| Crystal | Symmetry | Case | Theory | Remark | Result |
|---|---|---|---|---|---|
| amorphous SiO2 slab bearing 4.1 OH per square nanometer of surface | - | band of the antisymmetric deformation of CH3 bonded to Si (4 modes per cell) at the reacting site after the step O-H* + SiMe3(OEt) → O-SiMe2(OEt)* + CH4, supercell cross-section 1.5 nm² | r2SCAN+rVV10 | such values missed their lab check in r2SCAN+rVV10; one small patch, and a learned potential made the glass; the product may have lower forms | harmonic wavenumber (intensity-weighted mean) 1445 cm-1; harmonic wavenumber with D in place of H 1042 cm-1 |
| diamond(111) with each topmost C atom bonded to one H atom | - | band of the torsion of CH3 bonded to N (mixed with the skeletal bend at Hf bonded to C and three N; Hf-N stretch of N bonded to two C and Hf; the lower in wavenumber of 2 such; one mode per cell) at the reacting site after the step C-H* + Hf(NMe2)4 → C-Hf(NMe2)3* + HNMe2, supercell cross-section 0.9 nm² | DFT (PBEsol) | the product may have lower forms; less sure, as it couples to atoms that were held | harmonic wavenumber 286 cm-1 |
| zinc-blende GaAs | F-43m | B on Ga's site next to Sn on Ga's site, charge +1, Cs symmetry, local vibrational mode: the 3rd highest of 3 | DFT (r2SCAN) | - | harmonic wavenumber 485 cm-1; harmonic wavenumber (64-site cell, one k-point) 471 cm-1; harmonic wavenumber (¹⁰B in place of ¹¹B at the defect's B) 507 cm-1 |
| wurtzite gallium mononitride | P6_3mc | oxygen-boron pair (O(N)–B(Ga)), charge +1, Cs symmetry, local vibrational mode: the 2nd highest of 10 | RPBE at r2SCAN's lattice | - | harmonic wavenumber 927 cm-1 |
| zinc-blende indium monophosphide | F-43m | silicon-oxygen pair (Si(In)–O(P)), charge 0, Cs symmetry, local vibrational mode: the 2nd highest of 8, an asymmetric P-Si-P stretch | DFT (r2SCAN) | - | harmonic wavenumber 441 cm-1; harmonic wavenumber (64-site cell, one k-point) 443 cm-1; harmonic wavenumber (³⁰Si in place of ²⁸Si at the defect's Si) 432 cm-1 |
| H/Si(100)-(2×1) at 1 ML coverage (one H on each dimerized Si) | - | band of the rock of CH3 bonded to C (mixed with the C-C stretch of CH3 bonded to C; the 3rd highest in wavenumber of 5 such; 5 modes per cell) at the reacting site after the step Si-H* + Mo(NtBu)2(NMe2)2 → Si-Mo(NtBu)2(NMe2)* + HNMe2, supercell cross-section 1.2 nm² | rev-vdW-DF2 | the product may have lower forms | harmonic wavenumber (intensity-weighted mean) 907 cm-1 |
| 2H-MoS2 | P63/mmc | F on S's site next to N on S's site, 2H polytype, at the measured lattice, charge 0, C3v symmetry, local vibrational mode: the highest of 3 | DFT (PBEsol) | - | harmonic wavenumber 606 cm-1 |
| bare Ru(0001) | - | band of the skeletal bend at N bonded to two C and two Ru (mixed with the skeletal bend at Ru bonded to N and 9 Ru; the 3rd highest in wavenumber of 3 such; one mode per cell) at the reacting site before the step NMe2* → MeN=CH2* + H* (earlier: NMe2 is adsorbed alone), 1.0 nm² cell | r2SCAN+rVV10 | such values missed their lab check in r2SCAN+rVV10 | harmonic wavenumber 302 cm-1; harmonic wavenumber with D in place of H 277 cm-1 |
| diamond-cubic germanium | - | hydrogen-carbon pair (H(i)–C(Ge)), at the measured lattice, charge 0, C3v symmetry, local vibrational mode: the highest of 4, mainly a stretch of C-H | RPBE | - | harmonic wavenumber (64-site cell, one k-point) 2655 cm-1 |
| β-Si3N4(0001) (NH2: 6.0 nm⁻², NH: 6.0 nm⁻²) | - | band of the C-N stretch of N bonded to C and Mo (mixed with the Mo-N stretch of N bonded to C and Mo; the higher in wavenumber of 2 such; one mode per cell) at the reacting site after the step N-H* + Mo(NtBu)2(NMe2)2 → N-Mo(NtBu)2(NMe2)* + HNMe2, supercell cross-section 1.5 nm² | r2SCAN+rVV10 | such values missed their lab check in r2SCAN+rVV10; the product may have lower forms | harmonic wavenumber 1276 cm-1; harmonic wavenumber with D in place of H 1274 cm-1 |
| amorphous InGaZnO4 with 6.9 OH per nm² | - | band of the O-H stretch of hydrogen-bonded OH bonded to Mo (one mode per cell) at the reacting site after the step O-MoO2Cl* + H2O → O-MoO2(OH)* + HCl (earlier: MoO2Cl2 binds at O-H and loses Cl as HCl), 1.2 nm² cell | r2SCAN+rVV10 | such values missed their lab check in r2SCAN+rVV10; one small patch, and a learned potential made the glass; the product may have lower forms | harmonic wavenumber 1806 cm-1; harmonic wavenumber with D in place of H 1350 cm-1 |
| hydroxylated m-ZrO2(001) surface at a bridging OH coverage of 7.5 nm⁻² | - | band of the rock of CH3 bonded to Si (mixed with the antisymmetric Si-C stretch of CH3 bonded to Si; bend of OH bonded to two Zr; the 3rd highest in wavenumber of 3 such; 2 modes per cell) at the reacting site after the step O-H* + SiMe3(NMe2) → O-SiMe3* + HNMe2, supercell cross-section 1.1 nm² | rev-vdW-DF2 | such values missed their lab check in r2SCAN+rVV10; the product may have lower forms | harmonic wavenumber (intensity-weighted mean) 682 cm-1 |
| α-aluminum(III) oxide | R-3c | nitrogen-magnesium pair (N(O)–Mg(Al)), charge +1, C1 symmetry, local vibrational mode: the only one, mainly a stretch of O-N | PBEsol at r2SCAN's lattice | its lab check passed, but had no case like this; may lie within the host's longitudinal optical band | harmonic wavenumber 894 cm-1 |
| uncovered (111) face of iridium | - | band of the skeletal bend at N bonded to two C and two Ir (mixed with the skeletal bend at Ir bonded to 9 Ir and N; antisymmetric Ir-N stretch of N bonded to two C and two Ir; the 2nd highest in wavenumber of 3 such; one mode per cell) at the reacting site after the step Ti(NMe2)4 → Ti(NMe2)3* + NMe2*, supercell cross-section 1.0 nm² | r2SCAN+rVV10 | such values missed their lab check in r2SCAN+rVV10; the product may have lower forms | harmonic wavenumber 426 cm-1; harmonic wavenumber with D in place of H 374 cm-1 |
| (0001) facet of hexagonal wurtzite ZnO hydroxylated to 5.6 bridging OH sites per nm² | - | band of the Hf-Cl stretch of Cl bonded to Hf (one mode per cell) at the reacting site after the step O-H* + HfCl4 → O-HfCl3* + HCl, supercell cross-section 1.1 nm² | rev-vdW-DF2 | such values missed their lab check in r2SCAN+rVV10; the slab has an unscreened polarization field; the product may have lower forms | harmonic wavenumber 364 cm-1 |
| uncovered (111) face of rhodium | - | band of the rock of CH3 bonded to C (mixed with the twist of CH2 bonded to C and Zn; twist of CH2 bonded to C and Rh; the highest in wavenumber of 4 such; 2 modes per cell) at the reacting site after the step ZnEt2 → ZnEt* + Et*, supercell cross-section 1.0 nm² | DFT (PBEsol) | such values missed their lab check in r2SCAN+rVV10; the product may have lower forms | harmonic wavenumber (intensity-weighted mean) 1163 cm-1 |